DFT results

When LaGeF7 (P21/c) is calculated with r2SCAN, the hole effective mass along b is 5.5 m0.